Simulation summary

[r2SCAN] tetragonal YRh₂Sn [I4/mmm, no. 139]: lattice constant a = 4.497 Å, lattice constant c = 7.120 Å, D_calc = 9.535 g cm⁻³, ⟨dNN⟩ = 2.868 Å, minimum nearest-neighbour distance = 2.868 Å
[r2SCAN] tetragonal Cd₄S₃Se [P4̄m2, no. 115], neutral Va_Se center, supercell size: 32 atoms: calculated largest eigenvalue gap in the neighborhood of the Fermi level = 1.621 eV, calculated highest occupied to lowest unoccupied eigenvalue gap = 1.621 eV
[LDA] trigonal RbK₅As₂ [P3m1, no. 156], (112̄0) surface, 14.4 Å thick layer (remark: doubtful): work function φ = 2.47 eV
[v2-sregTM] triclinic GaAl₆P₃As₄ [P1̄, no. 2], neutral Ga_As center (next to 4 Al and 2 Ga), supercell size: 28 atoms: DOS within ~0.4 eV of EF = 0.290 states/eV per atom
[r2SCAN+rVV10] rhombohedral LiCuRuBr₆ [R3, no. 146]: maximum site-projected spin moment = 0.964 μ_B
[r2SCAN+rVV10] trigonal Sc₂CF₂ [P3̄m1, no. 164], ultrathin sheet, thickness 1 layer: calculated Eg = 1.33 eV
[r2SCAN] tetragonal Co₄Ga₃Ge [P4/mmm, no. 123], (110) surface, 8.0 Å thick layer (remark: doubtful): surface energy = 1.38 J m-2
[LDA] monoclinic HfTaS₂Se₂ [C2/m, no. 12], ultrathin sheet, thickness 1 layer: DOS within ~0.2 eV of EF = 0.397 states/eV per atom
[r2SCAN+SOC] orthorhombic La₃Al₃Si [Imm2, no. 44], (010) surface, 8.8 Å thick layer: DOS within ~0.2 eV of EF = 0.839 states/eV per atom
[HSE06] monoclinic Sr₂Au₂Sb [C2/m, no. 12], neutral Sb_Au center, 30 atoms per supercell, pure elements as reference (remark: doubtful: it includes the strain energy of another functional's geometry): defect formation energy = -0.42 eV
[r2SCAN+D4] LaAt3 [Cmcm]: volume = 43.3 Å3/atom
[vdW-DF2] Nb2WMo2S10 [Cm], sheet, 1 layer: work function φ = 6.04 eV
[MGGAC] tetragonal Rb₄NaAgLi₂Te₄ [I4̄2m, no. 121]: calculated Eg = 3.06 eV
[r2SCAN] La3RhAg2In3 [P-62m], (10-10) surface, 6.5 Å film (remark: doubtful): DOS within ~0.2 eV of EF = 0.825 states/eV per atom
[MACE-MPA-0 (machine-learned potential)] tetragonal V₈Ru [I4/mmm, no. 139]: B0 = 214 GPa
[PBEsol] monoclinic Ga₂AlNAs₂ [Cm, no. 8], (010) surface, 3.7 Å thick layer: calculated Eg = 1.98 eV
[r2SCAN+D3(BJ)] MgCdSTe [I212121], P substituting for S, 1 in 8: substitutional energy = 2.97 eV
[PBEsol] Ta4Nb3VC8 [P2/m]: DOS within ~0.4 eV of EF = 0.366 states/eV per atom
[r2SCAN] IrN2 [P21/c], (010) surface, 9.8 Å film: ⟨dNN⟩ = 1.597 Å, film thickness measured between the outermost atomic centers = 8.262 Å, minimum nearest-neighbour distance = 1.345 Å
[HSE06] rhombohedral InSnI₃ [R3̄, no. 148], neutral Va_In center, supercell size: 30 atoms: calculated largest eigenvalue gap in the neighborhood of the Fermi level = 1.971 eV, calculated highest occupied to lowest unoccupied eigenvalue gap = 0.000 eV
[PBEsol] tetragonal BaIn₆Al₂ [P4/mmm, no. 123]: formation energy per atom = -0.11 eV/atom
[HSE06] tetragonal VRuNiGa [I4̄m2, no. 119], (100) surface, 5.7 Å thick layer: DOS within ~0.2 eV of EF = 0.477 states/eV per atom
[PBEsol] tetragonal ScU₃Cu₈Si₈ [I4mm, no. 107]: formation energy per atom = -0.30 eV/atom
[r2SCAN] hexagonal UB₂ [P6/mmm, no. 191], (101̄1) surface, 11.0 Å thick layer: calculated Eg = 0.00 eV [observed: bulk UB2 (P6/mmm): band gap 0 eV (a metal, no gap)]
[r2SCAN] tetragonal Zr₂TiO₆ [P4₂/mnm, no. 136], (101) surface, 8.5 Å thick layer: surface energy = 1.18 J m-2
[HSE06] V5RhPt4 [P4/mmm], (101) surface, 10.6 Å film: calculated Eg = 0.00 eV
[PBEsol] tetragonal WPt₁₄Pd [P4/mmm, no. 123], neutral Va_Pt center (site 5 of 5), supercell size: 32 atoms: DOS within ~0.4 eV of EF = 1.167 states/eV per atom
[HISS] GdTaO4 [P2/c]: maximum site-projected spin moment = 6.934 μ_B
[r2SCAN] tetragonal AuO [I4₁/a, no. 88], (110) surface, 9.6 Å thick layer (remark: doubtful: the gap is so narrow that the bands may be crossed or inverted): calculated Eg = 0.11 eV
[r2SCAN] Ti2Ru3Ir3Al4 [Imm2], Rh substituting for Ir (next to 6 Al, 4 Ir, 2 Ru and 2 Ti), 1 in 6: substitutional energy = -0.09 eV
[MACE-MPA-0 (machine-learned potential)] tetragonal ScIn₄N₅ [I4/m, no. 87], (100) surface, 3.6 Å thick layer: surface energy = 1.07 J m-2
[vdW-DF-cx] monoclinic CuGe₂As₃ [Cc, no. 9], Al_Ge center (site 1 of 2), substituted fraction x = 1/12 (remark: doubtful: it includes the strain energy of another functional's geometry): substitutional energy = -0.73 eV